Computed values

| compound | space group | case | observed | functional | remark | result |
|---|---|---|---|---|---|---|
| SnMg2SiN4 | I-4 | - | - | DFT-PBEsol | - | lattice parameter a 4.711 angstrom; lattice parameter c 8.798 angstrom; density 4.277 g/cc; avg. NN distance rNN 1.885 angstrom; minimum first-shell distance around Mg 2.074 angstrom; maximum first-shell bond length around magnesium 2.115 angstrom |
| krypton | Fm-3m | at 8 GPa | Kr (solid, Fm-3m) at ambient pressure: exciton binding energy 1.5 eV (Frenkel exciton ground state), refractive index 1.367 (at 589 nm, 67 K) | HSE06+BSE | - | Eb (lowest direct exciton) 0.746 eV; E_opt (first bright exciton) 8.565 eV; index of refraction n at a wavelength of 589 nm accounting for electron-hole attraction 1.761 |
| gold(III) chloride | P2_1/c | - | - | evGW0@r2SCAN | - | theoretical direct band gap 3.658 eV; optical transition energy (median) 8.457 eV |
| Fe2CoGe | F-43m | -1% biaxial strain in the (110) plane | - | DFT (r2SCAN) | - | density of states within about 0.2 eV of the Fermi energy 0.653 states/eV per atom; average band velocity magnitude at EF 3.685 10⁵ m/s; electron spin polarization in an energy window around EF -37.36 %; maximum atom-resolved spin moment 2.810 Bohr magnetons; total energy per atom referenced to zero strain 3.010 meV atom⁻¹; average in-plane stress (σxx + σyy)/2 (tensile > 0) -3.862 GPa |
| PbCuSiP3 | Cm | at the lattice parameters of CuGeSiP3 | - | DFT-PBEsol | - | density of states within about 0.4 eV of the Fermi energy 0.235 states/eV per atom |
| Pd2NpSi2 | I4/mmm | biaxially strained by +3.6% in the (110) plane | - | r2SCAN-L | not the ground state | density of states within about 0.2 eV of the Fermi energy 0.737 states/eV per atom; electron spin polarization in an energy window around EF 28.67 %; maximum atom-resolved spin moment 3.676 Bohr magnetons |
| Cd6Si2NF | Fm-3m | - | - | HLE17 | - | density of states within about 0.2 eV of the Fermi energy 0.355 states/eV per atom |
| C4F6 | R-3m | +3% biaxial strain parallel to (0001), zero out-of-plane strain | - | PBEsol+D3(BJ) | - | wavenumber of the lowest-lying optical phonon at the Brillouin zone centre (negative if imaginary) -59.76 1/cm |